An In atom (neighbours O at 2.08, 2.10, 2.18 and 2.35 Å; H at 1.78 Å; nearest metal Zn at 3.07 Å; 1.78 Å from the defect) at an O vacancy holding one H (charge 0; as H on metal; the missing O was bonded to 2 In and 2 Zn; nearest metals In at 2.0 Å, Zn at 2.0 Å, In at 2.2 Å, Zn at 2.7 Å and Ga at 3.6 Å) in amorphous In-Ga-Zn oxide (In:Ga:Zn = 5:1:6) was studied in LAK on r²SCAN geometries (remark: a learned potential made the glass; this form is never the stable one in HSE06), where its atomic s spin population ρs in the PAW sphere equals -0.005 electrons, its l = 1 projected spin population in the atom's PAW augmentation sphere equals 0.003 electrons and its d contribution to the atomic spin moment inside the PAW sphere equals 0.008 electrons.
The reaction GaMe3 → GaMe2* + Me* (GaMe3 = trimethylgallium) at a full inhibitor layer of butanethiol (bound by BuSH → C4H9S* + ½ H2; 5.9 per nm²), less one molecule per cell, on bare Mo(110) (1.54 nm² cell) was studied in optB88-vdW//r²SCAN+rVV10 (remark: not checked against measurements; the top may be a constrained point on the way into the layer), where its apparent barrier (transition state vs. separated reactants) equals 0.21 eV.
An O atom (bonded to 2 Ga and 1 Zn; 2.28 Å from the defect) at interstitial H (charge -1; as a hydroxyl; nearest metals Zn at 2.4 Å, Ga at 2.6 Å, In at 2.6 Å, In at 2.7 Å and Ga at 2.9 Å) in low-density non-crystalline InGaZnO4 (mass density 5.24 g/cm³) was studied in r2SCAN meta-GGA (remark: not checked against measurements; a learned potential made the glass; metals trap two of the electrons, and in HSE06 such forms are almost never as stable as charge +1; without the cell's charged background, about 0.2 eV higher per unit of positive charge; with the core hole its sign may differ), where its initial-state O 1s core-level binding energy shift relative to the O average in the defect-free film equals 0.07 eV and its initial-state contribution to the O 1s binding energy shift, referenced to the same atom with no defect present equals 0.18 eV.
Within r2SCAN meta-GGA, a Ga atom (bonded to 5 O; to 4 O without the defect; 2.96 Å from the defect) at an O vacancy holding one H (charge -1; as H on metal; the missing O was bonded to 3 Ga; nearest metals Ga at 1.5 Å, Ga at 1.7 Å, Ga at 1.9 Å, Ga at 3.3 Å and Ga at 3.5 Å) in amorphous ternary oxide containing gallium and zinc in a mole ratio of 5 to 1 (remark: not checked against measurements; a learned potential made the glass; metals trap two of the electrons, and in HSE06 such forms are almost never as stable as charge +1; without the cell's charged background, about 0.2 eV higher per unit of positive charge; with the core hole its sign may differ) is found to have an initial-state Ga 1s core-level binding energy shift relative to the Ga average in the defect-free film of 0.11 eV and an initial-state contribution to the Ga 1s binding energy shift, referenced to the same atom with no defect present of -0.18 eV.